According to DFT (LDA), a 2D slab of NbTe2 has a mean distance to the nearest neighbour of 2.773 Å, a height between the outermost atoms of 3.688 Å, a lattice constant a of 3.586 Å and a mean distance from the Nb site to its 6 nearest neighbours of 2.773 Å. According to rVV10, Ge2Ga2Te5 [P-3m1] (+2.4% (0001) biaxial strain, out-of-plane dimension fixed) (remark: doubtful) has an energy relative to the unstrained cell of 9.375 meV/atom. According to DFT (LDA), AlSc2N3 [Immm] ((001)-plane biaxial strain: -3%) has an energy relative to the unstrained cell of 31.75 meV/atom and a mean in-plane stress, positive in tension of -17.59 GPa. At the DFT (LDA) level, Ga3B3N4P2 [P-6m2] shows a computed band gap of 0.0 eV. According to DFT-r2SCAN, a sheet of InS (+1.6% uniaxial strain in its plane, at right angles to a shortest lattice vector) (remark: doubtful) has a hole mass (harmonic mean over directions) of 3.046 m_e. According to rVV10, Pb2Si4CGe5 [P3m1] (external pressure of 1.5 GPa) has a volume of 22 Å³ per atom. At the optB88-vdW level, Cu2Ge2Se2TeS [Pm] shows a density of states within about 0.2 eV of the Fermi level of 0.470 states/eV per atom. At the DFT-HSE06 level, InCoF4 [P-43m] shows a computed band gap of 0.0 eV. According to MACE-MPA-0 (machine-learned potential), Mg4SSe3 [R3m] (remark: without LO-TO splitting) has a highest zone-center phonon of 362 cm⁻¹. According to rigid-ion Morse (force field), GeSi3O8 [P-4] ((001)-plane biaxial strain: +2.4%) (remark: doubtful) has an energy relative to the unstrained cell of 7.512 meV/atom and a mean in-plane stress, positive in tension of 2.736 GPa. According to r²SCAN+D3(BJ), InI3 [P21/c] (+3% (001) biaxial strain, out-of-plane dimension fixed) has a mean distance to the nearest neighbour of 2.720 Å, a shortest distance from In to its first shell of neighbours of 2.671 Å and a longest distance from In to its first shell of neighbours of 2.869 Å. At the SevenNet-l3i5 (machine-learned potential) level, AlIn2YO6 [R3] shows a volume of 12 Å³ per atom.